Simulation summary

According to PBEsol, monoclinic Ti2Ag2Sc2Se5S3 [Cm] has a volume of 21.6 Å^3/atom. At the PBEsol level, monoclinic Ca3SrSiGe [Pm] shows an electron band mass of 0.19 m0. At the HSE06+SOC level, a two-dimensional structure of triclinic CrGe2F6 [P-1] (1 ML) shows an EA of 1.46 eV. According to SCAN+rVV10, the (100) surface of Nb2Rh [I4/mcm] (6.2 Å film) has a computed bandgap of 0.00 eV. According to r²SCAN, a neutral Ca-on-Cu antisite in CaPt3Cu2 [P6/mmm] (36-atom cell, from the pure elements) has an E_f of -0.18 eV. At the HSE06 level, a (100)-oriented surface of orthorhombic Hg2Cd3SeTe4 [Imm2] (4.6 Å thin film) shows a computed bandgap of 2.19 eV. According to PBEsol, the (101) surface of Zr4ZnSb [P4/mcc] (6.5 Å film) has a density of states N(E) averaged over approximately EF ± 0.2 eV of 1.238 states/eV per atom. At the SCAN level, a palladium atom occupying a bismuth lattice site (site 2 of 2) in monoclinic Bi2SrO4 [C2/m] (substitution level 1/8) shows a net magnetic moment of the simulation cell (spin only) of 1 Bohr magnetons and a largest local magnetic moment (spin contribution) of 0.450 Bohr magnetons. At the HSE06 level, a neutral indium antisite on the aluminum site (site 1 of 3) in orthorhombic Al3GaInN5 [Imm2] (50-atom host supercell, chemical potentials taken from the elemental phases) shows an E_f of 3.39 eV. At the PBEsol level, rhombohedral Al4CoRhRu2 [R3m] shows a lowest optical phonon frequency at Γ (imaginary shown as negative) of 146.8 1/cm. According to optB88-vdW, a (100)-oriented surface of monoclinic BiAgBaS3 [P21/m] (8.2 Å thin film) has a VBM depth below vacuum of 5.04 eV. According to WC, a (110) film of La3CuO6 (about 10 Å thick (on the ordered crystal's own axes), with S for the outermost O) has a computed bandgap of 0.53 eV.